Simulation summary

| compound | system | method | shortest bond length Ir-Ir [Å] | longest bond length Ir-Ir [Å] | bond length Ir-F (to the adsorbate) [Å] |
|---|---|---|---|---|---|
| (2×2) phase of fcc-site O on Ir(111) at 1/4 ML coverage | surface Ir atom (bonded to 9 Ir, and to F of the adsorbate; 1.2 Å below the adsorbate-free surface's top heavy atom) beside adsorbed atomic F, coverage 0.98 per nm² | r2SCAN+rVV10 | 2.69 | 2.74 | 1.94 |